Calculated properties

Task: estimate the PBE0-D3(BJ) result for gaseous As(NCO)3.
Answer: coordination bond length As-N, central atom to ligand 1.840 Å, intrinsic atomic orbital charge on the central As 1.14 e and net Bader charge on the As center 1.73 e

Q: What does ωB97X-D3(BJ) give for gaseous As(NH2)⁺ (doublet, cation of: amidoarsenic)?
A: The As-N internuclear distance is 1.719 Å.